Calculated properties

Compound & Space group & Case & Method & Remark & Result \\
\hline
clean Si(001)-2×1, strained by +3.0% in its plane & - & neutral Ga atom on Si's site, 2.51 nm² cell & r2SCAN+rVV10 & this method missed its lab check; a bare dimer is flat rather than buckled in some state; a structure isn't fully relaxed; on this stretched face a flat dimer may be lower; the reference has a trapped carrier, so it depends on that one's depth & segregation energy from the ninth atomic layer to the top atomic layer (negative if favourable) -1.24 eV; segregation energy from the ninth atomic layer to the third atomic layer (between the dimer rows) (negative if favourable) -0.55 eV; segregation energy from the ninth atomic layer to the fourth atomic layer (between the dimer rows) (negative if favourable) -0.38 eV; segregation energy from the ninth atomic layer to the sixth atomic layer (negative if favourable) -0.15 eV \\
gaseous Hf(tBu)Cl3 & - & name: (tert-butyl)trichlorohafnium & G0W0@ωB97X-D3(BJ)//ωB97X-D3(BJ) & not checked against measurements & binding energy of occupied level 1 (counted from the highest, with levels of like energy grouped) 9.2 eV; binding energy of occupied level 2 (counted from the highest, with levels of like energy grouped) 12.0 eV; binding energy of occupied level 3 (counted from the highest, with levels of like energy grouped) 12.2 eV; binding energy of occupied level 4 (counted from the highest, with levels of like energy grouped) 12.5 eV; binding energy of occupied level 5 (counted from the highest, with levels of like energy grouped) 13.1 eV; binding energy of occupied level 6 (counted from the highest, with levels of like energy grouped) 13.5 eV \\
Pca2₁ ZrO2 with Ge on 3.12% and Ce on 3.12% of the cation sites & - & stress-free, single Zr30GeCeO64 special quasirandom structure, collective polarization reversal through the Pbcm intermediate with oxygen crossing the cation planes & r2SCAN & not checked against measurements & switching barrier 148.4 meV per formula unit; energy of the reversed state relative to the start, with the dopants left in place 1.2 meV per formula unit; spontaneous polarization (half the charge switched along c) 73.7 μC/cm² \\
monolayer Cl-terminated Ge(111) (one Cl per top Ge atom) after uptake of a further 6.4 Cl atoms per nm² & - & reaction 1/2 Cl2(g) → Cl(surface), 1.25 nm² surface cell & rev-vdW-DF2//r2SCAN+rVV10 & r2SCAN+rVV10 missed its lab check on metals; a rebuilt layer, which a real surface needn't reach & mean reaction energy (from zero up to this coverage) -1.04 eV; mean reaction energy (from 4.8 per nm² up to this coverage) -1.25 eV \\
lead zirconate (PbZrO3) & Pbam & Ru_Zr defect & r2SCAN & - & Bader charge of the Ru atom (defect charge +4) 2.37 e; Bader charge of the Ru atom (defect charge +3) 2.31 e; Bader charge of the Ru atom (defect charge +2) 2.22 e; Bader charge of the Ru atom (defect charge +1) 2.13 e; Bader charge of the Ru atom (defect charge 0) 1.87 e; Bader charge of the Ru atom (defect charge -1) 1.56 e \\
wurtzite aluminum nitride & P63mc & Au_Al defect, 0 charge state, S = 1, near-C1 symmetry & r2SCAN on HSE06 geometries & - & net spin on all the Al atoms 0.06 electrons; net spin on all the Au atoms 0.62 electrons; net spin on all the N atoms 1.32 electrons \\
reactant complex of the gas-phase ligand exchange ScCp3 + AlCl3 → ScCp2Cl + AlCpCl2 & - & spin singlet & ωB97X-D3(BJ) & - & entropy at 298 K and 1 bar relative to the separated reactants -170.1 J/(mol K); total Hirshfeld charge on the first reactant's atoms 0.43 e \\
an Al vacancy near the interface of Si3N4 on the polar faces of Al0.25Ga0.75N & - & 5.8 Å into the Al0.25Ga0.75N from interface 1, the metal face, (0001), of Al0.25Ga0.75N against Si3N4, at a site bonded to 4 N & TASK & one site in one model; the same calculation in HSE06 missed its lab check & transition level above valence band of Al0.25Ga0.75N (0/-1) 1.01 eV; transition level above valence band of Al0.25Ga0.75N (-1/-2) 1.42 eV; transition level above valence band of Al0.25Ga0.75N (-2/-3) 1.86 eV \\
reaction Co(tmeda)Cl2* → Co(CH3N(CH2)CH2CH2N(CH3)CH3)Cl2* + H* on Co/Si-terminated CoSi(100) precovered with 2.6 N(CH3)2 per nm² & - & 1.56 nm² cell, tmeda: tetramethylethylenediamine & rev-vdW-DF2 & this method missed its lab check on clean surfaces' barriers; the barrier may be far too high, as the path may not begin at the reactant's lowest pose; the clean surface was searched harder than the layer; it binds differently on the clean surface & energy of the transition state less that on the clean surface, both relative to the gas 1.86 eV \\
interfacial As dangling bond backed by three Ga, with H added, in HfO2/GaAs(110) & - & lower GaAs (110) face against HfO2, interface 2, 1.1 Å into GaAs & r2SCAN & one site in one model; a lower structure may be missing; the passivant doesn't stay bonded at the defect; the defect moves or rebonds away from this site; its depth differs with its charge; not checked against measurements & binding energy (positive if bound) relative to a free H atom (charge -1 before and after) 1.69 eV \\
the reaction Si2H6* → SiH3SiH2* + H* on Si-terminated PtSi(011) (axes b < a < c) precovered with 15.8 Si per nm² & - & 1.58 nm² cell & rev-vdW-DF2 & this method missed its lab check on clean surfaces' barriers; the surface itself rearranges; the layer rearranges into a lower form than its reference; an adsorbed state may be short-lived; the search may have missed a lower arrangement of the layer & reverse activation barrier from the separately adsorbed products 1.98 eV \\
the aqueous oxidation of the Si-Ge bond of SiH2(GeH3)-GeH3 (a cluster model of SiGe) by H2O2 & - & 1 further explicit water, etchant at 1 mol/L, an alternative to the lowest path found, multistep oxidation & r2SCAN-D4/SMD//B3LYP-D4 & this method missed its lab check; ωB97M-V's barriers for Ge and SiGe are far above those from measured etch rates & Gibbs energy barrier at 25 °C (largest rise from the reactants or any minimum reached first) 137.7 kJ/mol \\
hydrolysis of the Ti–O bond in the TiO2 cluster model Ti(OH)3-OTi(OH)3 by H2O in aqueous solution & - & 3 extra explicit H2O, pure water, hydrolysis reaction & ωB97M-V/SMD//B3LYP-D4 & this method missed its lab check; includes the metal's uptake of water; the metal may hold too few waters; forms with a further bridge, which can be much lower, were left out & electronic energy of the reactant complex relative to the separated reactants -74.2 kJ/mol; electronic energy of the transition state relative to the separated reactants (Ti-O breaks) -41.1 kJ/mol; electronic energy of the product complex relative to the separated reactants -45.5 kJ/mol \\
zircon-type ZrSiO4 & - & Re_Zr defect & r2SCAN with HSE06 band edges & a charge may not be stable; the carriers may be the host's own & lowest stable charge -3 e \\
amorphous InGaO_x (In/Ga = 2/1) & - & O atom (bonded to 2 In and 1 Ga; 3.20 Å from the defect) at an O vacancy holding one H (charge +1; as H on metal; the missing O was bonded to 4 In; nearest metals In at 2.2 Å, In at 2.2 Å, In at 2.4 Å, In at 2.6 Å and In at 3.6 Å) & r2SCAN & such values missed their lab check; a learned potential made the glass & quadrupole coupling C_Q of ¹⁷O 3.84 MHz; field-gradient asymmetry η 0.89 \\
bare Mo(110) surface & - & C atom (in C5H5; bonded to H and 2 C, and to Mo of the surface) of the adsorbed product of the step CoCp2 → Co(C5H5)* + C5H5*, adsorbed at an areal density of 0.89/nm² & PBEsol ΔSCF on r2SCAN+rVV10 geometries & its lab check passed, but had no case like this; the product may have lower forms & core-level C 1s binding energy (from the Fermi level, calibrated to one measured line) 284.17 eV \\